Simulation summary

With TPSS, we obtain for ScTlS₂ in R3̄m (remark: doubtful: it includes the strain energy of another functional's geometry) a formation energy from the elements of -1.44 eV atom⁻¹.

With optB86b-vdW, we obtain for InSb₃N₂As₂ in P3m1 (remark: doubtful: it relaxed to a cell whose proportions differ from the given one's by over 8%) a formation energy from the elements of 0.39 eV atom⁻¹.

With vdW-DF-cx, we obtain for Hf₂MoRu in P4/mmm a formation energy from the elements of -0.38 eV atom⁻¹.

With PBEsol, we obtain for MgZrO₃ in R3c a formation energy from the elements of -3.17 eV atom⁻¹.

Calculations on Au₃Zn in P6₃/mmc with HSE06 yield a formation energy from the elements of -0.15 eV atom⁻¹.

Calculations on Zr₅Te in C2/m with BLYP (remark: doubtful: it includes the strain energy of another functional's geometry) yield a formation energy from the elements of -0.15 eV atom⁻¹.

Calculations on ZrCu₄Ga in F4̄3m with PET-OMat-S (machine-learned potential) yield a formation energy from the elements of -0.13 eV atom⁻¹.

Experiment gives Au5Sn (ζ′, hcp, R32) a formation enthalpy of -34.8 kJ/mol. With AM05, we obtain for Au₅Sn in C2 (remark: doubtful: it includes the strain energy of another functional's geometry) a formation energy from the elements of -0.06 eV atom⁻¹.

Calculations on MgZnMo2N4 in P-3m1 with PBEsol yield a formation energy from the elements of -0.72 eV atom⁻¹.

Calculations on ZnAl₂GeN₄ in I4̄2m with HSE06 yield a formation energy from the elements of -0.87 eV atom⁻¹.

With PET-MAD-S 1.6 (machine-learned potential), we obtain for PtZnSi in F4̄3m a formation energy from the elements of -0.45 eV atom⁻¹.

With PBEsol, we obtain for InGaNAs in Pmc2₁ a formation energy from the elements of -0.16 eV atom⁻¹.